HfO2 in P42/nmc / PBE0 / theoretical band gap: 7.08 eV [observed: HfO2 (phase not stated): band gap = 5.8 eV (approximate)]
PtNiSi₂ in Cc, No. 9 / DFT (r2SCAN) (remark: doubtful: it includes the strain energy of another functional's geometry) / formation enthalpy: -0.58 eV atom⁻¹
MoReSe4 in P-6m2, at 4.5 GPa / PBE+D3(BJ) / average volume per atom: 18.1 Å³/atom
Sn2GeSiO8 in Cmm2, -4.5% uniaxial strain along [001], other dimensions held / DFT (PBEsol) / elastic strain energy: 37.51 meV/atom / uniaxial stress σ (positive in tension): -26.63 GPa
InGa4Sb5 in Cm / DFT (LDA) / theoretical band gap: 0.00 eV
AlBP2 in P-4m2 / DFT (PBEsol) / formation enthalpy: -0.25 eV atom⁻¹
In₃GaSe₄ in P3m1, No. 156 / PET-MAD-S 1.6+D3(BJ) (machine-learned potential) / softest optical mode frequency at q = 0 (negative if unstable): 18.21 cm⁻¹
CdMg2N2 in P-3m1 / DFT (PBE) / softest optical mode frequency at q = 0 (negative if unstable): 89.53 cm⁻¹
BaMgAs in I4/mmm, No. 139 / DFT (PBE) / density of states within about 0.2 eV of the Fermi energy: 0.563 states/eV per atom
β-quartz BeF₂ / DFT (PBEsol) (remark: doubtful: it includes the strain energy of another functional's geometry) / ΔE (vs. P3121 phase): 2.74 meV/atom
SrAg₄BaO₄ in C2, No. 5 / DFT (PBE) / average volume per atom: 19.5 Å³/atom
TlGaSeTe in P6̄m2, No. 187 / PBE+D3(BJ) / D_calc: 6.575 g/cm3 / average distance from each atom to its closest neighbor: 2.650 angstrom / a: 4.113 angstrom / lattice constant c: 16.58 angstrom / average nearest-neighbor distance at the 4-coordinate Tl site: 2.762 angstrom